According to r²SCAN+rVV10, Hg3Se2S (Imm2) has an elongation of the Wulff shape of 1.25, a flatness of the Wulff construction of 1.04, a dominant facet family's share of the equilibrium crystal shape (ECS) area of 40 %, an average surface energy γ_avg of the Wulff particle of 0.305 J m-2, a nanoparticle formation energy (size 5 nm) of -0.148 eV per atom and a sphericity of the equilibrium crystal shape of 0.92.

According to r²SCAN+rVV10, Ge4AsTe5 (Immm, orthorhombic) has an elongation of the Wulff shape of 1.04, a flatness of the Wulff construction of 1.086, a dominant facet family's share of the equilibrium crystal shape (ECS) area of 41 %, an average surface energy γ_avg of the Wulff particle of 0.34 J m-2, a nanoparticle formation energy (size 5 nm) of 0.098 eV per atom and a sphericity of the equilibrium crystal shape of 0.95.

At the r²SCAN+rVV10 level, Gd4C2I5 (C2/m, monoclinic) shows an elongation of the Wulff shape of 1.8, a flatness of the Wulff construction of 1.18, a dominant facet family's share of the equilibrium crystal shape (ECS) area of 41 %, an average surface energy γ_avg of the Wulff particle of 0.32 J m-2, a nanoparticle formation energy (size 5 nm) of -1.178 eV per atom and a sphericity of the equilibrium crystal shape of 0.80.

According to r²SCAN+rVV10, CeThSi (I4/mmm) has an elongation of the Wulff shape of 1, a flatness of the Wulff construction of 1.03, a dominant facet family's share of the equilibrium crystal shape (ECS) area of 50 %, an average surface energy γ_avg of the Wulff particle of 1.38 J m-2, a nanoparticle formation energy (size 5 nm) of -0.295 eV per atom and a sphericity of the equilibrium crystal shape of 0.93.